First-principles data

Within PET-OMat-S (machine-learned potential), Ti₂Rh₄NiPd (space group Cmmm) is found to have an alloy formation enthalpy from the P4/mmm parent compounds TiRh₂Ni and TiRh₂Pd of 3.803 meV/atom.